- Co5Ni3 in I-4m2: r²SCAN Re εr at 633 nm wavelength -9.1, ε2 at 633 nm 20
- monoclinic Ni2Cu5Zn2 in Cm: r²SCAN Re εr at 633 nm wavelength -11, ε2 at 633 nm 17
- orthorhombic Y4Ni3Al in Pmm2: r²SCAN Re εr at 633 nm wavelength -6.1, ε2 at 633 nm 17
- monoclinic Ag3SeS in C2/m: r²SCAN Re εr at 633 nm wavelength 4.0, ε2 at 633 nm 2.0
- tetragonal Zr2Pt9Al in P4/mmm: r²SCAN Re εr at 633 nm wavelength 14, ε2 at 633 nm 34
- tetragonal La2RhPt3As4 in P-4m2: r²SCAN Re εr at 633 nm wavelength 3.4, ε2 at 633 nm 18
- orthorhombic La6MgAl5 in Cmmm: r²SCAN Re εr at 633 nm wavelength -1.6, ε2 at 633 nm 23
- orthorhombic PdGaSn in Pnma: r²SCAN Re εr at 633 nm wavelength -8.1, ε2 at 633 nm 27
- tetragonal PdPt4Au in P4/mmm: r²SCAN Re εr at 633 nm wavelength -20, ε2 at 633 nm 20
- monoclinic Y2IrGa6 in C2/m: r²SCAN Re εr at 633 nm wavelength 3.5, ε2 at 633 nm 22
- tetragonal BaAg6Si2 in P4/mmm: r²SCAN Re εr at 633 nm wavelength -4.1, ε2 at 633 nm 15
- tetragonal MnAuZn2 in I4/mmm: r²SCAN Re εr at 633 nm wavelength -6.1, ε2 at 633 nm 13
- Mg13Ga3 in Amm2: r²SCAN Re εr at 633 nm wavelength -33, ε2 at 633 nm 17
- kojonenite (Pd7SnTe2): r²SCAN Re εr at 633 nm wavelength -7.7, ε2 at 633 nm 11
- monoclinic Ti5VC6 in C2/m: r²SCAN Re εr at 633 nm wavelength 11, ε2 at 633 nm 20
- tetragonal Ca2Rh4AlSi3 in P-4m2: r²SCAN Re εr at 633 nm wavelength -7.3, ε2 at 633 nm 14